According to HSE06-D3(BJ)//r2SCAN+rVV10, the etch step (*Si)3Si• + CHF3(g) → (*Si)3SiF + CHF2(g) (the dangling bond taking F from CHF3) on Si(111), with one H on each top Si atom (1.15 nm² cell) (remark: not checked against measurements) has a reactant adsorption energy (negative if bound) of -0.14 eV, a reaction energy from separated reactants to separated products of -0.22 eV, a final-state energy relative to the separated reactants (products still adsorbed) of -0.34 eV and a desorption energy of the gas-phase product of 0.13 eV.
At the rev-vdW-DF2//r2SCAN+rVV10 level, the etch step (*Ge)2(*GeH)GeH + N2O(g) → (*Ge)(*GeH)GeH-O-*Ge + N2(g) (N2O inserting O into the Ge-Ge back bond) on Ge(100)-(2×1):H with one H on each dimer atom (1.28 nm² surface cell) (remark: not checked against measurements) shows an adsorption energy before reaction (negative if bound) of -0.15 eV.
At the HSE06-D3(BJ)//r2SCAN+rVV10 level, the reaction O-Si(nPr)Cl2* + H2O → O-Si(nPr)Cl(OH)* + HCl (co-reactant's ligand exchange; following O-H* + Si(nPr)Cl3 → O-Si(nPr)Cl2* + HCl; the grafted Si is bonded to one O of the surface) on α-cristobalite SiO₂(101) surface with a single-silanol density of 4.9 nm⁻² (1.63 nm² surface cell) (remark: not checked against measurements) shows an adsorption energy before reaction (negative if bound) of -0.57 eV, a reaction energy from separated reactants to separated products of -0.24 eV, an energy of reaction from isolated reactants to isolated products, at the best site identified of -0.27 eV, a reaction energy excluding product desorption (separated reactants to adsorbed products) of -0.76 eV and an E_des of the gaseous product of 0.51 eV.
At the ωB97M-V//r2SCAN+rVV10 level, the etch step (*N)2SiF2 + H2O(g) → (*N)SiF2(OH) + *NH (H2O breaking the Si-N back bond; once the site has reacted with 1 HF) on amorphous Si3N4 with 4.3 F and 4.3 NH per nm² (at a site where one Si atom starts bonded to F at 1.58, F at 1.58, N at 1.73, N at 1.74 Å, 1.16 nm² cell) (remark: not checked against measurements; one patch of a glass that a learned potential made; one site of one small amorphous model; the surface is metastable, as it has a lower form) shows an adsorption energy before reaction (negative if bound) of -0.52 eV and a reaction energy relative to the separated reactants, at the most favorable site found of -1.21 eV.
According to r2SCAN+rVV10, the ligand transfer F* + SiCl4 → Cl* + SiFCl3, which hands Cl to a top Zn atom (originally bonded to 5 F) on (110) ZnF₂ (1.65 nm² surface cell) (remark: not checked against measurements) has an adsorption energy before reaction (negative if bound) of -0.83 eV, a reaction energy from the separated reactants to the separated products of -0.80 eV, an E(adsorbed products) − E(separated reactants) of -1.07 eV and a desorption energy (E_des) of the gas-phase product of 0.27 eV.
At the r2SCAN+rVV10 level, the reaction GeH4(g) → GeH3* + H* (dissociative adsorption; GeH3 goes to the Ge atom and H to the Si atom) at two neighbouring rebonded atoms at a step's foot (bare Si and bare Ge) on Si(001)-(2×1):H surface with SB steps of the rebonded type, bare only at the reaction site (4.73 nm² surface cell) (remark: not checked against measurements) shows an adsorption energy before reaction (negative if bound) of -0.36 eV and a reaction energy relative to the separated reactants of -2.40 eV.
At the RPBE//r2SCAN+rVV10 level, the reaction SiH3Cl(g) → SiH3* + Cl* (dissociative adsorption) at two neighbouring top atoms (bare C and bare C) on otherwise H-saturated 4H-SiC(0001̄) (0.98 nm² surface cell) (remark: not checked against measurements) shows an adsorption energy before reaction (negative if bound) of 0.20 eV and a reaction energy relative to the separated reactants of -1.88 eV.